{"compound": "tetragonal AgBiNb2O7 (silver bismuth niobium oxide)", "space_group": "#119", "system": "at 2.5 GPa", "method": "PBEsol", "cell volume per atom [Å^3/atom]": 14.1}